Simulation summary

Compound, Space group, Case, Theory, Work function [eV], observed
Ta6NiRh, Pm-3, "(201) surface, no spin", DFT (r2SCAN), 4.16, -
AlB2-type ScB2, "P6/mmm, No. 191", (0001) surface plane, DFT (r2SCAN), 3.26, ScB2 (P6/mmm): work function = 2.9 eV (Richardson constant 4.6 A/cm2K2)
WNiB, Pnma, "(101) surface, no spin", DFT (r2SCAN), 5.00, -
tetragonal Fe2 Mn2 Si2 Ti1 W1, "I-42d, No. 122", "(110) surface plane, spin-unpolarized", DFT (r2SCAN), 4.63, -